Simulation summary

crystal  symmetry  theory  electron mass (in the ab plane) [m_e]  electron mass (along c) [m_e]
platinum monosulfide  P42/m, No. 84  r2SCAN meta-GGA  0.56  1.0